Simulation summary

Calculations on cubic Sr3Ra (space group Pm-3m, #221) with GGA-PBEsol yield a logarithmic average phonon frequency ω_log of 4.6 meV and a λep⟨(ħω)²⟩ of 6 meV².

Calculations on A15 Ti3Hg (space group Pm-3n) with GGA-PBEsol yield a logarithmic average phonon frequency ω_log of 20.9 meV and a λep⟨(ħω)²⟩ of 160 meV².

With GGA-PBEsol, we obtain for tetragonal Ru3NbY2 (space group P4/mmm, #123) a logarithmic average phonon frequency ω_log of 15.6 meV and a λep⟨(ħω)²⟩ of 43 meV².

With GGA-PBEsol, we obtain for monoclinic PbPtCs (space group P21/m, #11) a logarithmic average phonon frequency ω_log of 5.6 meV, an intrinsic London penetration depth of 88 nm, a superconducting coherence length in the clean limit of 1188 nm and a λep⟨(ħω)²⟩ of 30 meV².

Calculations on cubic CaLi2 (space group Fd-3m, #227) with GGA-PBEsol yield a logarithmic average phonon frequency ω_log of 19.1 meV, a λep⟨(ħω)²⟩ of 133 meV² and a Bc(0 K) of 0 mT.

With GGA-PBEsol, we obtain for tetragonal Bi2Th (space group P4/nmm, #129) a logarithmic average phonon frequency ω_log of 8.8 meV and a λep⟨(ħω)²⟩ of 28 meV².

With GGA-PBEsol, we obtain for cubic WTa2Ti (space group F-43m, #216) a logarithmic average phonon frequency ω_log of 13.6 meV, an intrinsic London penetration depth of 36 nm, a superconducting coherence length in the clean limit of 31 nm, a Fermi-surface variation of the superconducting energy gap Δ of 20 % and a λep⟨(ħω)²⟩ of 291 meV².

Calculations on cubic MgSc3N (space group Pm-3m, #221) with GGA-PBEsol yield a logarithmic average phonon frequency ω_log of 20.5 meV, an intrinsic London penetration depth of 143 nm, a superconducting coherence length in the clean limit of 83 nm, a Fermi-surface variation of the superconducting energy gap Δ of 28 % and a λep⟨(ħω)²⟩ of 312 meV².